Simulation summary

[r2SCAN meta-GGA] Na3Ca(CO3)(PO4) in P21/m: mean net atomic charge of Na from Bader analysis = 0.89 e, mean net atomic charge of Ca from Bader analysis = 1.63 e, mean net atomic charge of C from Bader analysis = 2.33 e, mean net atomic charge of P from Bader analysis = 3.86 e, mean net atomic charge of O from Bader analysis = -1.50 e
[r2SCAN meta-GGA] Cr₃MoB₄ in Imm2: mean net atomic charge of Mo from Bader analysis = 0.72 e, mean net atomic charge of Cr from Bader analysis = 0.85 e, mean net atomic charge of B from Bader analysis = -0.82 e
[r2SCAN meta-GGA] SnPd₆Mg₅ in Cmmm: mean net atomic charge of Mg from Bader analysis = 1.59 e, mean net atomic charge of Pd from Bader analysis = -1.39 e, mean net atomic charge of Sn from Bader analysis = 0.37 e
[r2SCAN meta-GGA] Li₂Fr₃F₅ in Fmm2: mean net atomic charge of Fr from Bader analysis = 0.91 e, mean net atomic charge of Li from Bader analysis = 0.91 e, mean net atomic charge of F from Bader analysis = -0.91 e
[r2SCAN meta-GGA] ZnLi₂Ge in P6₃/mmc: mean net atomic charge of Li from Bader analysis = 0.86 e, mean net atomic charge of Zn from Bader analysis = -0.12 e, mean net atomic charge of Ge from Bader analysis = -1.60 e
[r2SCAN meta-GGA] Ga₂RuSc₅ in Pbam: mean net atomic charge of Sc from Bader analysis = 1.37 e, mean net atomic charge of Ru from Bader analysis = -2.87 e, mean net atomic charge of Ga from Bader analysis = -1.98 e
[r2SCAN meta-GGA] Zr₂SbS in R3m: mean net atomic charge of Zr from Bader analysis = 1.51 e, mean net atomic charge of Sb from Bader analysis = -1.25 e, mean net atomic charge of S from Bader analysis = -1.76 e
[r2SCAN meta-GGA] Ni₂Sc₃Y₂ in C2/m: mean net atomic charge of Y from Bader analysis = 0.99 e, mean net atomic charge of Sc from Bader analysis = 0.98 e, mean net atomic charge of Ni from Bader analysis = -2.45 e
[r2SCAN meta-GGA] AlMn₈NbHf₂ in P3m1: mean net atomic charge of Hf from Bader analysis = 1.25 e, mean net atomic charge of Nb from Bader analysis = 0.52 e, mean net atomic charge of Mn from Bader analysis = -0.43 e, mean net atomic charge of Al from Bader analysis = 0.41 e
[r²SCAN+U] WZn₂CuO₆ in P1: mean net atomic charge of Cu from Bader analysis = 1.26 e, mean net atomic charge of Zn from Bader analysis = 1.38 e, mean net atomic charge of W from Bader analysis = 3.20 e, mean net atomic charge of O from Bader analysis = -1.20 e
[r²SCAN+U] UCsCl₅ in C2/c: mean net atomic charge of Cs from Bader analysis = 0.90 e, mean net atomic charge of U from Bader analysis = 2.42 e, mean net atomic charge of Cl from Bader analysis = -0.66 e
[r²SCAN+rVV10] Al₂AuAgTe₄ in I4̄2m: mean net atomic charge of Ag from Bader analysis = 0.13 e, mean net atomic charge of Au from Bader analysis = -0.24 e, mean net atomic charge of Al from Bader analysis = 1.96 e, mean net atomic charge of Te from Bader analysis = -0.96 e